{"formula": "V7O8", "sg": "C2/m", "xc": "r2SCAN+U", "V/N [Å³/atom]": 10.3}
{"formula": "orthorhombic AgInS2", "xc": "HSEsol", "total magnetic moment per atom [Bohr magnetons per atom]": 0.00}
{"formula": "Pb2CdWO6", "sg": "C2", "xc": "r2SCAN", "formation energy from the elements [eV per atom]": -1.73}
{"formula": "RbPbCl3", "sg": "P4/mbm", "xc": "r2SCAN+rVV10", "formation energy from the elements [eV per atom]": -1.77}